First-principles data

Compound; Space group; System; Theory; Remark; Result
KRbAg2Se2; P4mm; -; hybrid DFT (HSE06); -; "frequency of the highest optical mode at Γ in the computed cell 139.4 cm^-1; E_mix (ref. KAgSe and RbAgSe, both P4/nmm) 3.325 meV per atom"
BaLuPd2P2; C2/m; -; MACE-MPA-0 (machine-learned potential); -; frequency of the highest optical mode at Γ in the computed cell 269.1 cm^-1
Cs2FeGeTe4; I-42m, no. 121; -; DFT (LDA); -; "frequency of the highest optical mode at Γ in the computed cell 252.2 cm^-1; maximum site-projected spin moment 3.393 μ_B"
Zn5CdO6; R32, no. 155; -; DFT (r2SCAN); -; frequency of the highest optical mode at Γ in the computed cell 593.0 cm^-1
ordered Cs0.5Rb0.5VN2; F-43m, no. 216; -; N12-SX; -; frequency of the highest optical mode at Γ in the computed cell 1099 cm^-1
LiBaSrCuO4; Pmmm; -; PBEsol+U; -; "frequency of the highest optical mode at Γ in the computed cell 551.2 cm^-1; E_mix (ref. LiSr2CuO4 and LiBa2CuO4, both P4/mmm) 10.83 meV per atom"
ordered PbSnS1.5Te0.5; Pmmm, no. 47; -; DFT (LDA); -; frequency of the highest optical mode at Γ in the computed cell 221.2 cm^-1
BaZn2P2; Fmmm, no. 69; -; MACE-MPA-0 (machine-learned potential); doubtful: it relaxed to a cell whose proportions differ from the given one's by over 8%; frequency of the highest optical mode at Γ in the computed cell 199.1 cm^-1
CaMg2CdO4; Cmmm, no. 65; -; MACE-MPA-0 (machine-learned potential); -; "frequency of the highest optical mode at Γ in the computed cell 555.4 cm^-1; E_mix (ref. Mg3CdO4 and Ca3CdO4, both Cmmm) 105.8 meV per atom"
Au4Pb4Bi3Sb; P-43m, no. 215; -; DFT (r2SCAN); -; "frequency of the highest optical mode at Γ in the computed cell 107.2 cm^-1; E_mix (ref. AuPbSb and AuPbBi, both F-43m) -0.083 meV per atom"
ordered Mg0.5Hg0.5Te; P-4m2, no. 115; -; DFT (LDA); -; "frequency of the highest optical mode at Γ in the computed cell 260.6 cm^-1; E_mix (ref. HgTe and MgTe, both F-43m) 13.70 meV per atom"
NiPtAu8; P4/m, no. 83; -; DFT (r2SCAN); -; "frequency of the highest optical mode at Γ in the computed cell 156.7 cm^-1; E_mix (ref. PtAu4 and NiAu4, both I4/m) -1.934 meV per atom"
chalcopyrite copper aluminium disulphide; I-42d, no. 122; -; Hartree-Fock; -; frequency of the highest optical mode at Γ in the computed cell 442.8 cm^-1
Ba4Ca2HfO8; I4/mmm, no. 139; -; hybrid DFT (HSE06); -; frequency of the highest optical mode at Γ in the computed cell 584.1 cm^-1
CsKTe; F-43m, no. 216; -; DFT (r2SCAN); -; frequency of the highest optical mode at Γ in the computed cell 97.34 cm^-1
BiPTe2IBr; Pm, no. 6; -; r2SCAN+D3(BJ); -; "frequency of the highest optical mode at Γ in the computed cell 297.2 cm^-1; E_mix (ref. BiPTe2I2 and BiPTe2Br2, both Pm) 3.667 meV per atom"
Sb6WO12; R-3, no. 148; -; DFT (r2SCAN); -; frequency of the highest optical mode at Γ in the computed cell 878.5 cm^-1
MnCu; P4/mmm, no. 123; -; SevenNet-l3i5 (machine-learned potential); doubtful: it relaxed to a cell whose proportions differ from the given one's by over 8%; frequency of the highest optical mode at Γ in the computed cell 241.7 cm^-1
ordered GaAs0.25P0.75; Amm2, no. 38; -; DFT (LDA); -; "frequency of the highest optical mode at Γ in the computed cell 401.9 cm^-1; E_mix (ref. GaAs and GaP, both P42/mnm) 4.753 meV per atom"
B2Al2NAs3; C2, no. 5; -; hybrid DFT (HSE06); -; frequency of the highest optical mode at Γ in the computed cell 826.0 cm^-1
Ca4BiTeSBr; I-4m2, no. 119; -; r2SCAN+D3(BJ); -; frequency of the highest optical mode at Γ in the computed cell 225.1 cm^-1
LuNbO4; P4/nbm; -; DFT (r2SCAN); -; frequency of the highest optical mode at Γ in the computed cell 786.3 cm^-1
KRbNaInF6; F-43m, no. 216; -; DFT (r2SCAN); -; frequency of the highest optical mode at Γ in the computed cell 524.5 cm^-1
ordered HfAuIn0.5Ga0.5; P-4m2, no. 115; -; hybrid DFT (HSE06); -; "frequency of the highest optical mode at Γ in the computed cell 192.2 cm^-1; E_mix (ref. HfAuIn and HfAuGa, both F-43m) 11.89 meV per atom"
magnesium monosulfide (MgS); P42/mnm, no. 136; at 6 GPa; DFT-PBEsol; -; frequency of the highest optical mode at Γ in the computed cell 352.7 cm^-1
ordered Ba2Sn0.5Si0.5S4; Pm, no. 6; -; DFT (r2SCAN); -; frequency of the highest optical mode at Γ in the computed cell 518.8 cm^-1
manganese monotelluride (MnTe); Cmc21, no. 36; -2.4% biaxial strain in the (100) plane; SevenNet-0+D3(BJ) (machine-learned potential); -; frequency of the highest optical mode at Γ in the computed cell 185.4 cm^-1
InAl2PSb2; Imm2; -; DFT-PBEsol; -; frequency of the highest optical mode at Γ in the computed cell 419.3 cm^-1
ordered CaZn0.5Hg0.5As; Cm, no. 8; -; DFT (r2SCAN); -; "frequency of the highest optical mode at Γ in the computed cell 212.5 cm^-1; E_mix (ref. CaZnAs and CaHgAs, both C2/m) -21.85 meV per atom"
NiPdIn4; P4/mmm, no. 123; -; DFT (r2SCAN); -; "frequency of the highest optical mode at Γ in the computed cell 184.9 cm^-1; E_mix (ref. PdIn2 and NiIn2, both Fm-3m) 1.640 meV per atom"
Sn3Ge4C3; Cm; -; DFT (r2SCAN); -; frequency of the highest optical mode at Γ in the computed cell 689.0 cm^-1
TiSeHI; Cm, no. 8; -; HSE06+D3; -; frequency of the highest optical mode at Γ in the computed cell 1012 cm^-1